According to PET-MAD-S 1.6 (machine-learned potential), ordered SnS0.2Te0.8 (I4/mmm) has a Hill shear modulus of 20.06 GPa, a Young's modulus (Voigt–Reuss–Hill average) of 51.49 GPa, an elastic constant C11 of 67.82 GPa, an elastic constant C12 of 43.22 GPa, an elastic constant C13 of 7.68 GPa and an elastic constant C33 of 103.5 GPa. According to MACE-MPA-0 (machine-learned potential), Sc2LaAlO6 (R3) has a Hill shear modulus of 61.21 GPa, a Young's modulus (Voigt–Reuss–Hill average) of 161.3 GPa, an elastic constant C11 of 268.9 GPa, an elastic constant C12 of 128.3 GPa, an elastic constant C13 of 87.00 GPa and an elastic constant C33 of 208.0 GPa.